With PBEsol, we obtain for Zr₃Hf₂N₄ [P-3m1, No. 164] (+3% biaxial strain in the (0001) plane) a ΔE vs. the undeformed cell of 26.81 meV per atom and a ⟨σ∥⟩ (tension positive) of 10.21 GPa.
With SevenNet-0 (machine-learned potential), we obtain for Sn₄PdRhBa₂ [Amm2, No. 38] (+3% biaxial strain in the (100) plane) a ΔE vs. the undeformed cell of 5.290 meV per atom and a ⟨σ∥⟩ (tension positive) of 1.015 GPa.
With PET-OMAD-S (machine-learned potential), we obtain for Cu₄Mg₂CaSr [P4/mmm, No. 123] (+1% uniaxial strain along [100]) a ΔE vs. the undeformed cell of 0.165 meV per atom and a uniaxial stress (+ tensile, − compressive) of 0.287 GPa.
Calculations on chalcopyrite ZnSiAs₂ [I-42d, No. 122] (-3.6% biaxial strain in the (110) plane, other dimensions held) with PBEsol yield a ΔE vs. the undeformed cell of 35.22 meV per atom and a ⟨σ∥⟩ (tension positive) of -7.746 GPa.
With rev-vdW-DF2, we obtain for Pt₂SnHfSe₈ [P2/m, No. 10] (+1.5% biaxial strain in the (001) plane) a ΔE vs. the undeformed cell of 3.546 meV per atom and a ⟨σ∥⟩ (tension positive) of 1.611 GPa.
With PET-OMat-S+D3(BJ) (machine-learned potential), we obtain for C₅FeO₅ [C2/c, No. 15] (-1% biaxial strain in the (001) plane) a ΔE vs. the undeformed cell of 0.164 meV per atom and a ⟨σ∥⟩ (tension positive) of -0.150 GPa.
Calculations on Co₈P₈Te₅Se₃ [P1, No. 1] (-3% biaxial strain in the (001) plane) with PET-OMAD-S (machine-learned potential) yield a ΔE vs. the undeformed cell of 30.97 meV per atom and a ⟨σ∥⟩ (tension positive) of -11.12 GPa.
Calculations on SnPb₅Se₆ [P-3m1, No. 164] (+3% biaxial strain in the (11-20) plane) with GFN1-xTB (tight binding) yield a ΔE vs. the undeformed cell of 23.36 meV per atom and a ⟨σ∥⟩ (tension positive) of 4.721 GPa.
Calculations on Gd2S3-type Y₂O₃ (+1.6% biaxial strain in the (001) plane, other dimensions held) with PET-MAD-S 1.6 (machine-learned potential) yield a ΔE vs. the undeformed cell of 7.340 meV per atom and a ⟨σ∥⟩ (tension positive) of 5.453 GPa.
Calculations on PtHfGe [Pnma, No. 62] (+0.5% biaxial strain in the (010) plane) with HSE06 yield a ΔE vs. the undeformed cell of 0.787 meV per atom and a ⟨σ∥⟩ (tension positive) of 1.498 GPa.
Calculations on U₂Cs₂O₇ [C2/m, No. 12] (+1.5% biaxial strain in the (001) plane) with LDA yield a ΔE vs. the undeformed cell of 5.366 meV per atom and a ⟨σ∥⟩ (tension positive) of 3.010 GPa.
Calculations on Al₅Ni₃Pt₂ [P2/m, No. 10] (-2.4% uniaxial strain along [001]) with PET-OMat-S (machine-learned potential) yield a ΔE vs. the undeformed cell of 2.026 meV per atom and a uniaxial stress (+ tensile, − compressive) of -2.070 GPa.
Calculations on POI3 [Pmn21] (+1.5% uniaxial strain along [001]) with HSE06+D3 yield a ΔE vs. the undeformed cell of 0.326 meV per atom and a uniaxial stress (+ tensile, − compressive) of 0.088 GPa.
With PET-OMat-S (machine-learned potential), we obtain for Mn8Ge [I4/mmm] (-1.6% biaxial strain in the (001) plane) a ΔE vs. the undeformed cell of 3.668 meV per atom and a ⟨σ∥⟩ (tension positive) of -3.733 GPa.
With SevenNet-l3i5+D3(BJ) (machine-learned potential), we obtain for ScBi3Sb2Te9 [P3m1] (-0.5% uniaxial strain along [11-20]) a ΔE vs. the undeformed cell of 0.085 meV per atom and a uniaxial stress (+ tensile, − compressive) of -0.175 GPa.
With PET-OMat-S (machine-learned potential), we obtain for HfCoGa2 [Cmcm] (+1% biaxial strain in the (100) plane) a ΔE vs. the undeformed cell of 1.572 meV per atom and a ⟨σ∥⟩ (tension positive) of 1.652 GPa.
Calculations on AlInPAs [P3m1, No. 156] (+3% uniaxial strain along [1-100]) with BLYP yield a ΔE vs. the undeformed cell of 6.102 meV per atom and a uniaxial stress (+ tensile, − compressive) of 2.502 GPa.
With rigid-ion Morse (force field), we obtain for tetragonal SnSrO₃ [I4/mcm, No. 140] (-3.6% uniaxial strain along [110], other dimensions held) a ΔE vs. the undeformed cell of 15.89 meV per atom and a uniaxial stress (+ tensile, − compressive) of -11.14 GPa.
With SevenNet-l3i5 (machine-learned potential), we obtain for Pd₃Cr [I4/mmm, No. 139] (-2.4% biaxial strain in the (001) plane) a ΔE vs. the undeformed cell of 9.977 meV per atom and a ⟨σ∥⟩ (tension positive) of -4.823 GPa.
With PET-MAD-S 1.6 (machine-learned potential), we obtain for PdCuMg₄Ge₂ [P-6m2, No. 187] (+2% uniaxial strain along [1-100], other dimensions held) a ΔE vs. the undeformed cell of 2.573 meV per atom and a uniaxial stress (+ tensile, − compressive) of 2.308 GPa.
With PBEsol, we obtain for Pb₅SrTe₆ [C2/m, No. 12] (+3% biaxial strain in the (001) plane, other dimensions held) a ΔE vs. the undeformed cell of 16.73 meV per atom and a ⟨σ∥⟩ (tension positive) of 2.483 GPa.
With PET-OMat-S (machine-learned potential), we obtain for Sn₂Mn₃ [Pnma, No. 62] (+1.8% shear strain between [100] and [010]) a ΔE vs. the undeformed cell of 1.057 meV per atom and a stress in shear of 1.079 GPa.
Calculations on Hg₂Cd₃SSe₄ [R3m, No. 160] (+2% uniaxial strain along [0001], other dimensions held) with MS-PBEl yield a ΔE vs. the undeformed cell of 2.367 meV per atom and a uniaxial stress (+ tensile, − compressive) of 1.527 GPa.
Calculations on Ni₈IrCoNb₂ [P-4m2, No. 115] (-0.8% uniaxial strain along [100]) with PET-OMat-S (machine-learned potential) yield a ΔE vs. the undeformed cell of 0.703 meV per atom and a uniaxial stress (+ tensile, − compressive) of -2.357 GPa.
With HSEsol, we obtain for InGa2 [I4/mmm] (+3% uniaxial strain along [100]) (remark: doubtful: differences from other cells or methods may come from unequal k-meshes, smearings or other settings) a ΔE vs. the undeformed cell of -2.171 meV per atom and a uniaxial stress (+ tensile, − compressive) of -1.084 GPa.
With GFN1-xTB (tight binding), we obtain for CoPdNi2Si4 [Pm] (-3% biaxial strain in the (001) plane) (remark: doubtful: it relaxed to a cell whose proportions differ from the given one's by over 8%) a ΔE vs. the undeformed cell of 13.88 meV per atom and a ⟨σ∥⟩ (tension positive) of -5.387 GPa.
Calculations on AuCoO2 [P63/mmc] (-0.75% uniaxial strain along [0001]) with r2SCAN yield a ΔE vs. the undeformed cell of 0.728 meV per atom and a uniaxial stress (+ tensile, − compressive) of -2.838 GPa.
Calculations on Zn₂Cd₅Se₃Te₄ [R3m, No. 160] (+3.38% shear strain between [1-100] and [11-20]) with MACE-MPA-0 (machine-learned potential) yield a ΔE vs. the undeformed cell of 1.903 meV per atom and a stress in shear of 0.566 GPa.
With MACE-MPA-0 (machine-learned potential), we obtain for MnPd3Zn4 [P4/mmm] (-1% biaxial strain in the (001) plane) a ΔE vs. the undeformed cell of 0.344 meV per atom and a ⟨σ∥⟩ (tension positive) of -0.351 GPa.
With SevenNet-0 (machine-learned potential), we obtain for double perovskite WCa₃O₆ (+0.5% biaxial strain in the (100) plane) a ΔE vs. the undeformed cell of 0.422 meV per atom and a ⟨σ∥⟩ (tension positive) of 1.009 GPa.
Calculations on IrNb [P4/mmm, No. 123] (+2% uniaxial strain along [001]) with HSE06 (remark: doubtful) yield a ΔE vs. the undeformed cell of 7.662 meV per atom.
With CHGNet 0.3.0 (machine-learned potential), we obtain for Ni₅Co [P-62m, No. 189] (-2% biaxial strain in the (0001) plane) a ΔE vs. the undeformed cell of 10.36 meV per atom and a ⟨σ∥⟩ (tension positive) of -8.215 GPa.